According to r2SCAN, N_S-N_S in 2H-WS2 (2H polytype, at the measured lattice, charge 0, Cs symmetry, local vibrational mode: the 2nd highest of 8, shared by the defect's N and N) has a harmonic wavenumber of 613 cm-1 and a harmonic wavenumber (¹⁵N in place of ¹⁴N at both of the defect's N) of 593 cm-1.
According to HISS, a Ge vacancy near the interface of SiO2 on Si0.75Ge0.25(001) strained to Si (6.1 Å into the Si0.75Ge0.25 from interface 2, at a site bonded to 1 Ge + 3 Si) (remark: one site in one model; a nearby site is lower; a lower state of another sort isn't counted; not converged with the cell's size; the same calculation in HSE06 missed its lab check) has an effective correlation energy U (charge 0) of 0.38 eV and an effective correlation energy U (charge -1) of 0.40 eV.
According to CCSD(T)//ωB97X-D3(BJ), the gas-phase dissociative ionization e⁻ + MoCl(NMe2) → MoCl + NMe2⁺ (rearranged) + 2 e⁻ (remark: not checked against measurements) has a thermochemical threshold energy at 0 K of 8.89 eV.
According to r2SCAN+rVV10, strontium and germanium co-doped zinc blende AlN, 25 at.% Sr and 25 at.% Ge on the cation sublattice (fully relaxed, single Al24Sr12Ge12N48 SQS) (remark: not checked against measurements) has a lattice constant a of 4.670 Å.
At the r2SCAN+rVV10 level, one Pb atom on free-standing monolayer 1H-MoS2 with two neighbouring empty S columns (remark: this method missed its lab check) shows a binding energy (at its deepest site, against the free atom, positive if bound) of 3.51 eV, an energy relative to the free atom (at the transition state for passing through) of -0.10 eV, an energy relative to bulk Pb (at its deepest site) of -0.41 eV, an energy relative to bulk Pb (at the transition state for passing through) of 3.00 eV, an energy relative to an adatom on the pristine sheet (at its deepest site) of -2.39 eV and an energy relative to an adatom on the pristine sheet (at the transition state for passing through) of 1.02 eV.
According to r2SCAN+rVV10, the etch step *GaF2 + *O + HF(g) + H2O(g) → *GaF2-F + *O-H + H2O(g) (HF splitting its H-F bond over GaF2 and O, with H2O as the proton's relay) on β-Ga2O3(010) fluorinated to 2.9 terminal F and 8.7 bridging F per nm² (at a site with one Ga that starts bonded to F at 1.75, F at 1.99, O at 1.87, O at 1.87 and O at 2.05 Å, 1.37 nm² cell) (remark: not checked against measurements; the product is barely a minimum; the surface is metastable, as it has a lower form) has a reaction energy (from the separated reactants to the adsorbed products, before desorption) of -1.44 eV and a desorption energy of the gaseous product of 0.84 eV.
At the LAK on r2SCAN geometries level, an O atom (bonded to 4 In; 2.63 Å from the defect) at an O vacancy (charge +2; the missing O was bonded to 3 In and 1 Ga; nearest metals In at 2.2 Å, Ga at 2.2 Å, In at 2.3 Å, In at 2.5 Å and In at 3.3 Å) in amorphous oxide of In and Ga in the atomic ratio 3:1 (remark: such values missed their lab check; a learned potential made the glass; the structure isn't a minimum in HSE06) shows a quadrupole coupling C_Q of ¹⁷O of 2.17 MHz.
According to r2SCAN+rVV10, the reaction Ga(CH3)2* + H* → GaCH3* + CH4(g) (elimination from an adsorbed fragment; the group's CH3 leaves with the other site's H) at the two atoms of one dimer (Ge-Ga(CH3)2 and Ge-H) on otherwise H-terminated Ge(001)-(2×1) (2.56 nm² supercell) has a C-H distance at the transition state (a bond that the reaction forms) of 1.48 Å, a Ga-C distance at the transition state (a bond that the reaction breaks) of 2.18 Å, a Ge-H distance at the transition state (a bond that the reaction breaks) of 1.92 Å and a lower bound on the transition state's imaginary frequency of 1220 cm-1.
According to RPBE on rescaled rev-vdW-DF2 geometries, Ir_Al antisite 4.4 Å below the Al/Ir-terminated IrAl(110) surface (remark: the same calculation in rev-vdW-DF2 missed its lab check on pure metals) has a substitution energy (Ir taken from solid Ir, Al returned to solid Al) of 3.88 eV.
At the PBEsol ΔSCF on r2SCAN+rVV10 geometries level, an O atom (in C5H7O2; bonded to C, and to Si of the surface; one of 2 alike) of reacted acetylacetone (enol) (split into C5H7O2 (on C and Si) and H (on C)) on bare 4H-SiC(11-20) (coverage 0.93 per nm²) (remark: not checked against measurements; other products may be lower) shows a core-level O 1s binding-energy shift (relative to O bonded to C in gaseous Hacac) of -0.45 eV.
At the r2SCAN+rVV10//rev-vdW-DF2 level, the reaction Ti(N(CH3)2)2Cl2* → Ti(CH3NCH2)(N(CH3)2)Cl2* + H* on Si-terminated C54-TiSi2(111) precovered with 8.8 Cl per nm² (supercell area of 1.36 nm²) (remark: the same calculation in rev-vdW-DF2 missed its lab check on clean surfaces' barriers; the barrier may be too high, as the path starts above the reactants' lowest state; the surface itself rearranges; counts from the reactant's rearranged layer; the top may be too high, as its layer is in a higher form than the reactant's; the search may have missed a lower arrangement of the layer; may include a further rebuilding of the surface) shows an energy of the transition state relative to the gas-phase reactant of 1.14 eV.
At the HSE06 on r2SCAN geometries level, BAs (F-43m) with C on 1.56% of the B sites (5.7×10²⁰ cm⁻³) (periodic array of neutral dopants, at the undoped r2SCAN lattice, no spin-orbit coupling) (remark: not checked against measurements) shows a shift on doping of the lowest level into which the conduction band edge splits of -0.129 eV, a spectral weight of the lowest level into which the conduction band edge splits of 67 %, a shift on doping of the second-lowest level into which the conduction band edge splits of 0.003 eV, a spectral weight of the second-lowest level into which the conduction band edge splits of 24 %, a shift on doping of the third-lowest level into which the conduction band edge splits of 0.521 eV and a spectral weight of the third-lowest level into which the conduction band edge splits of 8 %.
According to LAK on r2SCAN geometries, an In atom (bonded to 5 O; 3.03 Å from the defect) at an O vacancy holding two H (charge +2; as one H on metal and a hydroxyl; the missing O was bonded to 1 In and 2 Ga; nearest metals Ga at 1.9 Å, In at 2.2 Å, Ga at 2.5 Å, Ga at 2.8 Å and Ga at 3.6 Å) in amorphous oxide of In and Ga in the atomic ratio 1:2 (remark: such values missed their lab check, which had only other elements; a learned potential made the glass) has a quadrupole coupling C_Q of ¹¹⁵In of 299 MHz.
According to rev-vdW-DF2, CH2 adsorbed on Ru(0001) precovered with 1.3 dmpd per nm² (1.59 nm² cell, dmpd: 2,4-dimethylpentadienyl) (remark: this method missed its lab check on clean surfaces) has a formation energy (against CH4(g) and H2(g)) of 0.43 eV.
According to HSE06, Os on Zr's site in monoclinic ZrO2 (space group P21/c) (charge +2, spin 1, about C1 symmetry, nucleus: Zr with 7 O at 2.04 to 2.27 Å, 3.46 Å from the atom with the most spin) has a net spin on the atom (in its Voronoi cell) of 0.004 electrons, a net s spin on the atom (in its PAW sphere) of 0.002 electrons, a net p spin on the atom (in its PAW sphere) of 0.001 electrons and a net d spin on the atom (in its PAW sphere) of 0.001 electrons.
According to r2SCAN, Mo on W's site next to interstitial H in 2H-WSe2 (space group P63/mmc) (2H polytype, at the measured lattice, charge +1, Cs symmetry, local vibrational mode: the 2nd highest of 3 found about its light atoms) has a harmonic wavenumber of 1346 cm-1 and a harmonic wavenumber (D in place of the defect's H) of 954 cm-1.
According to BEEF-vdW on rev-vdW-DF2 geometries, an ordered monolayer of the carboxylic acid C19H38O2 (R-COOH → RCOO* + ½ H2, R = octadecyl) on pristine Cu(110) (molecular coverage 3.72 nm⁻², 1 per periodic cell) (remark: this kind of calculation missed its lab check; such changes were mostly too negative; a thicker slab binds a little more weakly) has a change in work function on coating of -0.14 eV.
According to r2SCAN, Zn_Ti in anatase TiO2 (space group #141) (net magnetization 1 μB (q = -1), 0 μB (q = -2)) (remark: one charge is never the lowest (negative U)) has a mass-weighted displacement ΔQ between the charge states (-1/-2) of 2.33 amu^½ Å and a largest displacement of an atom between the charge states (-1/-2) of 0.18 Å.
At the r2SCAN ΔSCF on r2SCAN+rVV10 geometries level, a Si atom (in C3H10NSi; bonded to N and 3 C) of reacted SiMe3(NHSiMe3) (split into C3H9Si (on Si) and C3H10NSi (on Si)) on bare NiSi(010), in the setting Pnma, whose b is the shortest axis (coverage 0.44 per nm²) (remark: not checked against measurements; the thin slab distorts; the surface is metastable, as it has a lower form; other products may be lower) shows a core-level Si 2p3/2 binding-energy shift (relative to Si bonded to N and 3 C in gaseous SiMe3(NHSiMe3), after adding the adsorbate-free surface's work function) of -0.76 eV, an initial-state part of the Si 2p3/2 shift (relative to Si bonded to N and 3 C in gaseous SiMe3(NHSiMe3), after adding the adsorbate-free surface's work function) of 0.86 eV and a final-state (screening) part of the Si 2p3/2 shift (relative to Si bonded to N and 3 C in gaseous SiMe3(NHSiMe3), after adding the adsorbate-free surface's work function) of -1.62 eV.
At the PBEsol on HSE06 geometries level, Mn_Zn in B4 ZnO (charge 0, spin 5/2, about C3v symmetry, nucleus: Mn with 4 O at 2.03 to 2.04 Å, part of the defect and with the most spin) (remark: not checked against measurements) shows a quadrupole coupling eQVzz/h of ⁵⁵Mn of 3.81 MHz.
According to PBEsol + SOC + Landauer transport, the Σ11 (7 7 10)/(1 1 14)[1-10] asymmetric tilt grain boundary in bcc W (remark: the same calculation in r2SCAN missed its lab check) has a specific resistance of 1.84 fΩ m², a mean electron reflection probability (incident from the (7 7 10) grain) of 58.9 %, a mean electron reflection probability (incident from the (1 1 14) grain) of 60.3 % and a Landauer conductance per area of 0.3239 ×10¹⁵ S/m².
According to r2SCAN+rVV10, the reaction Si-O + NH3 → Si-NH2 + H-O of one molecule with one Si-O bond in amorphous CaMgSi2O6 (at one 1.62 Å bond picked for a low transition state, with the attacked Si bonded to 4 O, and the leaving O to 1 Si, 2 Mg and 1 Ca at angles of 77°, 96° and 147° to the bond, in the product) (remark: a learned potential made the glass; other bonds change too; the attacked bond doesn't fully break) has a Bader charge of the attacked Si of 3.19 e, a Bader charge of the leaving O of -1.47 e, a Bader charge of the molecule's N of -1.58 e and a Bader charge of the transferred H of 0.62 e.
At the HSE06 on r2SCAN geometries level, an O atom (bonded to 4 In; 3.69 Å from the defect) at interstitial H (charge +1; as a hydroxyl; nearest metals In at 2.6 Å, In at 2.6 Å, In at 2.6 Å, In at 2.7 Å and In at 2.8 Å) in amorphous In2O3 (remark: such values missed their lab check; a learned potential made the glass) shows a quadrupole coupling C_Q of ¹⁷O of -0.79 MHz.
At the r2SCAN on HSE06 geometries level, Zn on Si's site in zinc-blende SiGe (space group F-43m) (an ordered alloy, charge -1, spin 1/2, about Cs symmetry, nucleus: Si with 4 Ge at 2.40 to 2.41 Å, 6.08 Å from the atom with the most spin) (remark: probably depends on the cell's size; the isotropic part lacks core polarization) shows an isotropic ²⁹Si hyperfine coupling a of -10.2 MHz and an axial ²⁹Si hyperfine coupling b (A∥ = a + 2b) of -3.43 MHz.